Lu3 Os2 Y1 (space group P4/mmm, No. 123); r2SCAN; highest Γ-point phonon frequency without LO–TO splitting 160 cm⁻¹; lowest optical phonon frequency 49 cm⁻¹; in-phase vibration frequency of Y and its periodic replicas 79 cm⁻¹
LaZnIn2Al (space group I4mm); r2SCAN; highest Γ-point phonon frequency without LO–TO splitting 335 cm⁻¹; lowest optical phonon frequency 59 cm⁻¹; in-phase vibration frequency of La and its periodic replicas 80 cm⁻¹